B1 cesium iodide; r2SCAN meta-GGA; transverse speed of sound in a polycrystal 1.094 km/s; elastic Debye temperature 93.45 K; vs expt.: CsI (CsCl structure, Pm-3m): transverse speed of sound 1.267 km/s (polycrystal, derived from elastic constants and density, VRH average); CsI (Pm-3m): Debye temperature 124 K (single crystal)
SiGeS2Se2 (Imma); SOGGA (remark: doubtful: it includes the strain energy of another functional's geometry); energy of mixing from SiSSe and GeSSe in the Cmmm structure 0.284 meV/atom